DFT results

Crystal & Space group & System & Method & Remark & Result \\
\hline
hexagonal Ru & P6_3/mmc, no. 194 & (0001) cleavage with Zn replacing Ru atoms at the fracture plane, Γ_Zn = 3.95 nm⁻² (1 per 4 primitive 2D cells), cell charge q = 0, cleaved between atomic planes spaced by 2.13 Å & DFT (r2SCAN) & r2SCAN probably overstates the clean faces' magnetism & rigid separation energy (at a rigid opening of 2.2 Å) 4.635 J/m²; rigid separation energy (rigidly separated, far apart) 5.084 J/m² \\
tetragonal VAl3 & I4/mmm, no. 139 & mode I cleavage on (100), D022, cut plane spacing 1.87 Å, mixed V+Al termination on both fracture surfaces & DFT (r2SCAN) & r2SCAN probably overstates the clean faces' magnetism & rigid separation energy (at a rigid opening of 0.15 Å) 0.112 J/m²; rigid separation energy (at a rigid opening of 0.3 Å) 0.401 J/m²; rigid separation energy (at a rigid opening of 0.45 Å) 0.800 J/m²; rigid separation energy (at a rigid opening of 0.49 Å) 0.915 J/m²; rigid separation energy (at a rigid opening of 0.6 Å) 1.230 J/m²; rigid separation energy (at a rigid opening of 0.8 Å) 1.739 J/m² \\